monoclinic Ta<sub>2</sub>AgTe<sub>4</sub> (space group Pm, No. 6) by DFT (r2SCAN) -> density 8.85 g/cm^3, ΔE vs. competing phases 21 meV per atom, cohesive energy per atom 4.32 eV per atom, N(E<sub>F</sub>) 0.40 per eV per atom
trigonal ScAgSe<sub>2</sub> (space group P-3m1, No. 164) by DFT (r2SCAN) -> density 5.92 g/cm^3, ΔE vs. competing phases 0 meV per atom, cohesive energy per atom 4.27 eV per atom; vs observed: ScAgSe2 (orthorhombic, AgErSe2 type, P212121): density = 5.33 g/cm³ (X-ray density)
orthorhombic GaInS<sub>3</sub> (space group Cmc2<sub>1</sub>, No. 36) by r2SCAN+rVV10 -> density 4.18 g/cm^3, ΔE vs. competing phases -9 meV per atom, cohesive energy per atom 3.78 eV per atom
A15 Mo<sub>3</sub>Ge by DFT (r2SCAN) -> density 9.96 g/cm^3, ΔE vs. competing phases -86 meV per atom, cohesive energy per atom 5.34 eV per atom, N(E<sub>F</sub>) 0.46 per eV per atom; vs observed: density = 9.7 g/cm³ (cubic)
orthorhombic Sr<sub>2</sub>Si by r2SCAN+rVV10 -> density 3.42 g/cm^3, ΔE vs. competing phases -37 meV per atom, cohesive energy per atom 3.38 eV per atom
monoclinic Sn<sub>2</sub>Zn<sub>2</sub>Sb<sub>3</sub>P (space group C2, No. 5) by DFT (r2SCAN) -> density 5.47 g/cm^3, ΔE vs. competing phases 22 meV per atom, cohesive energy per atom 2.69 eV per atom
triclinic Ni<sub>9</sub>LiO<sub>10</sub> (space group P-1, No. 2) by DFT (r2SCAN) -> density 6.51 g/cm^3, ΔE vs. competing phases 11 meV per atom, cohesive energy per atom 4.83 eV per atom, N(E<sub>F</sub>) 0.30 per eV per atom
Co3Ge2Si (space group P1) by DFT (r2SCAN) -> density 8.42 g/cm^3, ΔE vs. competing phases 79 meV per atom, cohesive energy per atom 4.58 eV per atom, N(E<sub>F</sub>) 0.20 per eV per atom
hexagonal Ti<sub>4</sub>AlON<sub>2</sub> (space group P6<sub>3</sub>/mmc, No. 194) by DFT (r2SCAN) -> density 4.79 g/cm^3, ΔE vs. competing phases 32 meV per atom, cohesive energy per atom 6.15 eV per atom, N(E<sub>F</sub>) 0.42 per eV per atom
tetragonal ordered Mg<sub>0.25</sub>Cd<sub>0.75</sub>Te (space group I-42m, No. 121) by DFT (r2SCAN) -> density 5.19 g/cm^3, ΔE vs. competing phases 2 meV per atom, cohesive energy per atom 2.44 eV per atom
rhombohedral AuCo<sub>3</sub>Sb<sub>12</sub> (space group R-3, No. 148) by DFT-LDA -> density 8.12 g/cm^3, ΔE vs. competing phases 43 meV per atom, N(E<sub>F</sub>) 0.47 per eV per atom
trigonal Zr<sub>3</sub>LiTe<sub>6</sub> (space group P-31m, No. 162) by r2SCAN+rVV10 -> density 6.04 g/cm^3, ΔE vs. competing phases -1 meV per atom, cohesive energy per atom 4.56 eV per atom, N(E<sub>F</sub>) 0.36 per eV per atom
Pb2Ti3O8 (space group Cm) by DFT (r2SCAN) -> density 7.18 g/cm^3, ΔE vs. competing phases 49 meV per atom, cohesive energy per atom 5.94 eV per atom
orthorhombic CrLi<sub>3</sub>O<sub>4</sub> (space group Pmn2<sub>1</sub>, No. 31) by r2SCAN+U -> density 2.73 g/cm^3, ΔE vs. competing phases -39 meV per atom
trigonal RuTiBiO<sub>6</sub> (space group P312, No. 149) by DFT (r2SCAN) -> density 6.62 g/cm^3, ΔE vs. competing phases -3 meV per atom, cohesive energy per atom 5.26 eV per atom
tetragonal MoAl<sub>2</sub>O<sub>6</sub> (space group P4<sub>2</sub>/mnm, No. 136) by DFT (r2SCAN) -> density 4.73 g/cm^3, ΔE vs. competing phases 60 meV per atom, cohesive energy per atom 6.03 eV per atom